According to DFT (PBEsol), MgIn2TiN4 (P-6m2, #187) has a lattice constant a of 3.520 Å, a lattice constant c of 9.831 Å, a density of 5.633 g/cm³ and a mean distance to the nearest neighbour of 2.070 Å.